First-principles data

amorphous InGaZnO4 of low density (5.53 g/cm³), O atom (of a hydroxyl; neighbours Ga at 1.98 Å (which has 5 O), Zn at 2.04 Å (5 O), Ga at 2.26 Å (5 O); H at 0.967 Å; 0.97 Å from the defect) at interstitial H (charge +1; as a hydroxyl; nearest metals Zn at 2.4 Å, Ga at 2.6 Å, Ga at 2.6 Å, In at 3.1 Å and Zn at 3.2 Å) by LAK ΔSCF on r²SCAN geometries (remark: a learned potential made the glass; without the cell's charged background, about 0.2 eV higher per unit of positive charge) -> core-level O 1s binding-energy shift (relative to its element's mean in the defect-free film) 1.90 eV